DFT results

With GGA-PBE, we obtain for a neutral missing Al atom (v(Al)) in B2 iron monoaluminide (32 atoms/cell) an average outward breathing displacement of the defect's nearest neighbours of -0.212 Å and a largest host-atom relaxation distance of 0.212 Å.
With GGA-PBEsol, we obtain for CSi4 [C2/m, #12] an a-axis length of 11.56 Å, a cell parameter along the b axis of 3.496 Å, a lattice constant c of 8.803 Å, a theoretical density of 2.640 g/cm3, a nearest-neighbor distance averaged over all atoms of 2.025 Å and a cell angle beta (conventional cell) of 118.5 deg.
In experiments on WO3 (P21/c), the bulk modulus is 27 GPa. With GGA-PBE, we obtain for hexagonal tungsten trioxide [P6/mmm, #191] an incompressibility of 178 GPa.
Calculations on ordered Sn0.5Ge0.5O2(1 0 0) surface [I-4m2, #119] (slab thickness = 5.9 Å) with r2SCAN meta-GGA yield an E_surf of 1.0 J/m^2.
Calculations on ordered Zn0.75Cd0.25S [P-43m, #215] with GGA-PBEsol yield an alloy formation enthalpy from the F-43m parent compounds CdS and ZnS of 14.28 meV/atom.
With r2SCAN meta-GGA, we obtain for the (100) surface of B3NP2 [Imm2] (9.0 Å film) an ionization energy of 5.9 eV.
With MS2, we obtain for neutral S on the N site (S(N)) in Na4MnN2S [P4/mmm, #123] (32 atoms/cell) a DOS near E_F (about ±0.4 eV) of 0.263 states/eV per atom.
Calculations on Sc3In2GaN6 [P2/m, #10] with GGA-PBE (remark: doubtful) yield a hole effective mass (harmonic mean over directions) of 0.559 m_0.
Calculations on a two-dimensional crystal of 3R-molybdenum diselenide (1 monolayer) with HSE06@PBE (remark: doubtful: the step to a band edge, which was taken from another method's bands, may not hold here) yield an ionization energy of 5.5 eV.
Calculations on CuAl2-type Zr2Rh(1 0 1) surface (slab thickness = 6.3 Å) with r2SCAN meta-GGA yield an E_surf of 1.8 J/m^2.
With rev-vdW-DF2, we obtain for a two-dimensional crystal of GeBi2Te4 [R-3m, #166] (2 ML) a nearest-neighbor distance averaged over all atoms of 3.037 Å, a thickness d from the bottommost to the topmost atom of 25.00 Å and a mean interlayer distance of 13.97 Å.
With HSE06 hybrid DFT, we obtain for a two-dimensional crystal of ordered HfSe0.5S1.5 a calculated E_g of 1.7 eV.
Calculations on ScAlGa2O6 [R3] with r2SCAN meta-GGA yield a calculated E_g of 4.4 eV.
In the lab, Se (hexagonal, P3121) shows a bulk modulus of 9.27 GPa (piston displacement). Calculations on selenium [C2, #5] with MACE-MPA-0+D3(BJ) (machine-learned potential) (remark: doubtful: it relaxed to a cell whose proportions differ from the given one's by over 8%) yield an incompressibility of 21 GPa.
With GGA-PBE, we obtain for Ni5Ag2 [C2/m, #12] an average volume per atom of 13 Å^3/atom.
Calculations on substitutional S on the N site (S(N)) in TiMoN2 [P-6m2, #187] (site fraction 1/18) with DFT-LDA (remark: doubtful: it includes the strain energy of another functional's geometry) yield a substitutional energy of 3.5 eV.
Calculations on ordered Ga0.8Al0.2As(1 0 0) surface [Imm2, #44] (slab thickness = 6.0 Å) with GGA-PBE yield an electron affinity (EA) of 4.8 eV.
Calculations on lanthanum yttrium oxide [P2_1/m, #11] with GGA-PBE yield a shortest interatomic distance d_min of 2.233 Å.
With PBE+D3(BJ), we obtain for a two-dimensional crystal of ordered In0.75Ga0.25Se0.75S0.25 [Pm, #6] (2 ML) an energy of cleavage of 0.3 J/m^2.
With r2SCAN meta-GGA, we obtain for neutral Mg on the Ti site (Mg(Ti)) in a sheet of magnesium titanate (30 atoms/cell) a net spin magnetization integrated over the cell of 2 μB and a maximum local spin moment of 0.304 μB.
In experiments on TiO2 (brookite, Pbca), the mean surface energy is 1 J/m² (calorimetry). Calculations on brookite titanium dioxide(0 1 0) surface [Pbca, #61] (slab thickness = 13.9 Å) with DFT-LDA (remark: doubtful: it includes the strain energy of another functional's geometry) yield an E_surf of 1.3 J/m^2.
With HSE03, we obtain for a sheet of PbTiCl6 [R3] (1 layer) a calculated E_g of 2.9 eV.
With PET-OMAD-S (machine-learned potential), we obtain for Hg2PbSn [Cmmm] (remark: doubtful: it relaxed to a cell whose proportions differ from the given one's by over 8%) a highest Gamma-point phonon wavenumber of the calculated cell of 104.7 cm^-1.
In experiments on BN (cubic, F-43m), the electron affinity is -0.3 eV. With r2SCAN meta-GGA, we obtain for boron nitride(1 1 0) surface [F-43m, #216] (slab thickness = 7.6 Å) an electron affinity (EA) of 3.8 eV.